DFT results

DFT (LDA) run on V5 Zr1 (P2/m) finished: D(E) averaged from about 0.4 eV below to about 0.4 eV above E_F = 1.666 states/eV per atom